DFT results

GGA-PBEsol gives CaPtSiGe₂ (space group I4mm) ((110) in-plane biaxial strain of +2.4%) a volume of 19.2 Å3/atom.